Calculations on the neutral point defect v(Zn) (4-fold site) in Zn2HfO4 [Imma, #74] (28-atom supercell, referenced to the pure elements) with r²SCAN yield a formation energy E_f of 6.1 eV. With vdW-DF-cx, we obtain for a neutral H interstitial in Be12Pd [I4/mmm] (52-atom cell, Be-rich) (remark: doubtful: it includes the strain energy of another functional's geometry) a formation energy E_f of 1.2 eV. With PBEsol, we obtain for a neutral S vacancy (4-fold site) in RbAlS2 [C2] (32-atom cell, from the pure elements) a formation energy E_f of 3.4 eV. Calculations on the neutral point defect Ti(V) in a sheet of TiV2Se6 (27-atom supercell, referenced to the pure elements) with MS-B86bl (remark: doubtful: it includes the strain energy of another functional's geometry) yield a formation energy E_f of -1.2 eV.